{"formula": "Ca4GeTe3S2", "sg": "No. 1", "xc": "DFT (LDA)", "formation energy [eV atom⁻¹]": -1.53}
{"formula": "IrFe6Ru2", "sg": "No. 71", "xc": "PET-OMat-S (machine-learned potential)", "formation energy [eV atom⁻¹]": 0.10}
{"formula": "ordered Ga0.6Al0.4As0.5P0.3Sb0.2", "sg": "No. 5", "xc": "hybrid DFT (HSE06)", "formation energy [eV atom⁻¹]": -0.46}
{"formula": "ordered Ba1.5Sr0.5PdAg3Ga4", "sg": "No. 42", "xc": "hybrid DFT (HSE06)", "formation energy [eV atom⁻¹]": -0.40}
{"formula": "Sc2Co3CuAu3", "sg": "No. 8", "xc": "BEEF-vdW", "remark": "doubtful: it includes the strain energy of another functional's geometry", "formation energy [eV atom⁻¹]": -0.33}
{"formula": "Sn14SiC", "sg": "No. 121", "xc": "PET-OMat-S (machine-learned potential)", "formation energy [eV atom⁻¹]": 0.23}
{"formula": "ordered AtBr0.5Cl2.5", "sg": "No. 8", "xc": "SCAN+rVV10", "formation energy [eV atom⁻¹]": -0.55}
{"formula": "LaRhPdP2", "sg": "P4/nmm", "xc": "hybrid DFT (HSE06)", "remark": "doubtful: it includes the strain energy of another functional's geometry", "formation energy [eV atom⁻¹]": -1.32}
{"formula": "ordered Mg4SnSe2.5S0.5Te2", "sg": "No. 6", "xc": "SevenNet-0 (machine-learned potential)", "formation energy [eV atom⁻¹]": -0.91}
{"formula": "vanadium tetraphosphide", "sg": "No. 15", "xc": "r2SCAN+rVV10", "remark": "doubtful: it includes the strain energy of another functional's geometry", "formation energy [eV atom⁻¹]": -0.42}
{"formula": "Cs2SrSn2S4", "sg": "No. 12", "xc": "DFT (LDA)", "formation energy [eV atom⁻¹]": -1.38}
{"formula": "ordered Ga0.8Al0.2As0.2Sb0.8", "sg": "No. 160", "xc": "LAK", "remark": "doubtful: it includes the strain energy of another functional's geometry", "formation energy [eV atom⁻¹]": -0.28}
{"formula": "SrPtGa3", "sg": "No. 107", "xc": "hybrid DFT (HSE06)", "remark": "doubtful: it includes the strain energy of another functional's geometry", "formation energy [eV atom⁻¹]": -0.73}
{"formula": "Au4Ag3", "sg": "Immm", "xc": "DFT (r2SCAN)", "formation energy [eV atom⁻¹]": -0.07}
{"formula": "Ir3Co4", "sg": "No. 160", "xc": "DFT (PBEsol)", "formation energy [eV atom⁻¹]": 0.08}
{"formula": "Sc4SiSe3", "sg": "I4/mmm", "xc": "DFT (LDA)", "remark": "doubtful: it includes the strain energy of another functional's geometry", "formation energy [eV atom⁻¹]": -1.56}
{"formula": "LaCu3", "sg": "P63/mmc", "xc": "r2SCAN+SOC", "formation energy [eV atom⁻¹]": -0.09}
{"formula": "MnAuZn2", "sg": "No. 119", "xc": "DFT (r2SCAN)", "formation energy [eV atom⁻¹]": -0.20}
{"formula": "Mg2Y3Au3Zn", "sg": "No. 38", "xc": "hybrid DFT (HSE06)", "remark": "doubtful: it includes the strain energy of another functional's geometry", "formation energy [eV atom⁻¹]": -0.73}
{"formula": "ScRuNiZn", "sg": "F-43m", "xc": "BLYP", "remark": "doubtful: it includes the strain energy of another functional's geometry", "formation energy [eV atom⁻¹]": -0.33}
{"formula": "Co3Ni", "sg": "No. 59", "xc": "hybrid DFT (HSE06)", "remark": "doubtful: it includes the strain energy of another functional's geometry", "formation energy [eV atom⁻¹]": -0.01}
{"formula": "Sn3S4Se2", "sg": "No. 146", "xc": "rVV10", "formation energy [eV atom⁻¹]": -0.42}
{"formula": "Zr3Ti2Ag", "sg": "No. 123", "xc": "MACE-MPA-0 (machine-learned potential)", "formation energy [eV atom⁻¹]": -0.01}
{"formula": "ordered Ba0.5Ca0.5MoO4", "sg": "No. 82", "xc": "hybrid DFT (HSE06)", "formation energy [eV atom⁻¹]": -2.58}
{"formula": "Hg3S2Se", "sg": "No. 156", "xc": "DFT (LDA)", "remark": "doubtful: it includes the strain energy of another functional's geometry", "formation energy [eV atom⁻¹]": -0.21}
{"formula": "Y2Mn2Ga2B", "sg": "C2/m", "xc": "hybrid DFT (HSE06)", "formation energy [eV atom⁻¹]": 0.16}
{"formula": "SrMgZn2Si2", "sg": "No. 164", "xc": "DFT (r2SCAN)", "formation energy [eV atom⁻¹]": -0.29}
{"formula": "Hf2ZrCu5", "sg": "No. 139", "xc": "SOGGA", "remark": "doubtful: it includes the strain energy of another functional's geometry", "formation energy [eV atom⁻¹]": -0.12}
{"formula": "TiRh5Ga4", "sg": "No. 123", "xc": "r2SCAN+SOC", "remark": "doubtful: it includes the strain energy of another functional's geometry", "formation energy [eV atom⁻¹]": -0.76}
{"formula": "MoMnGaC", "sg": "No. 164", "xc": "hybrid DFT (HSE06)", "remark": "doubtful: it includes the strain energy of another functional's geometry", "formation energy [eV atom⁻¹]": 0.00}
{"formula": "Ti4TaAl5", "sg": "No. 10", "xc": "r2SCAN+SOC", "formation energy [eV atom⁻¹]": -0.43}
{"formula": "Au5Cu2", "sg": "No. 15", "xc": "DFT (PBEsol)", "formation energy [eV atom⁻¹]": -0.01}